DFT results

crystal & symmetry & method & density of states within about 0.2 eV of the Fermi level [states/eV per atom] \\
\hline
Ge$_2$ZrNbO$_6$ & Pmm2 & optB88-vdW & 0.238 \\